First-principles data

DFT (PBE) run on Lu4La2O9 (space group C2/m, no. 12) finished: calculated density = 8.54 g/cm³, energy relative to competing phases = 84 meV atom⁻¹, E_coh = 6.95 eV per atom